Simulation summary

With DFT-PBEsol, we obtain for LiNaS2 [P6_3/mmc] (under biaxial strain of +3% in the (0001) plane) a theoretical band gap E_g of 1.07 eV.
With GW (G₀W₀@LDA), we obtain for AlGaN2 [P3m1] a theoretical band gap E_g of 4.36 eV.
With DFT-HSE06, we obtain for PtCs2 [P6_3/mmc] a theoretical band gap E_g of 2.61 eV.
Calculations on LiSbS2 [R-3m] (+2% strain applied along the [11-20] axis) with PBEsol+D3 yield a theoretical band gap E_g of 0.78 eV.